Calculated properties

crystal, symmetry, method, calculated band gap [eV]
cesium molybdenum rhenium oxide (Cs₄MoRe₂O₁₂), "I4̄2d, no. 122", HSE06, 5.0
hafnium ruthenium antimonide (Hf₆RuSb₂), "P6̄2m, no. 189", r2SCAN, 0.0
cesium gallium tungsten oxide (Cs₃GaWO₆), "P2/m, no. 10", HSE06, 4.8
NO₂ClF₂, "P1̄, no. 2", HSE06, 4.2
mercury scandium chloride (HgScCl₄), "P1̄, no. 2", HSE06, 3.7
NaLi₂(BF₄)₃, "Cmcm, no. 63", r2SCAN, 9.3
cesium platinum fluoride (Cs₃PtF), "Pm3̄m, no. 221", r2SCAN+rVV10, 1.3
GaSnO(BO3), Pbcn, HSE06, 2.5
C₄H₅O₂N₃, "P1, no. 1", HSE06+D3, 4.0
In2SeS, P4/nmm, HSE06, 0.3
bismuth tin selenide (Bi₂SnSe₄), "C2/m, no. 12", HSE06, 0.8
KGeIF₂, "P2₁/m, no. 11", DD-r2SCANH with spin-orbit coupling, 5.2